Computed values

tetragonal LuTiSi (P4/nmm, tetragonal), neutral oxygen in an interstitial position, 24 atoms/cell
functional: PBE
DOS within ~0.4 eV of E<sub>F</sub>: 0.808 states/eV per atom